[SCAN] MgCu2SiSTe3 in Cm: calculated band gap = 1.14 eV
[WC] δ-titanium mononitride, -1.2% (111) biaxial strain: average DOS within approximately ±0.2 eV of the Fermi level = 0.407 states/eV per atom, average v_F = 7.188 10⁵ m/s